formula	space group	system	method	remark	near-Fermi-level density of states (DOS, window half-width ≈ 0.2 eV) [states/eV per atom]
B27 TiSi	-	(010) surface plane, 5.5 Å film	r²SCAN	-	0.489
CaBi2	Cmcm, #63	-	rSCAN	-	0.341
T′-La2CuO4	-	(100) surface plane, 10.0 Å film	GGA-PBE	-	0.195
NiAl3	C2/m, #12	(010) surface plane, 4.2 Å film	r²SCAN	doubtful: the average over energy may be far from the value at the Fermi level itself, and can even change the other way	0.446
TaWMo	-	thin film exposing the (010) face, about 14 Å thick (on the ordered crystal's own axes), with Ru for the outermost Mo	GGA-PBE	-	0.652
ordered PdGe0.5Si0.5	Pmn2_1, #31	-	LDA	-	0.269
LaY	P-6m2, #187	(11-20) surface plane, 8.9 Å film	LDA	-	1.766
rocksalt ZrN	-	(001) surface plane, 13.8 Å film	vdW-DF	-	0.291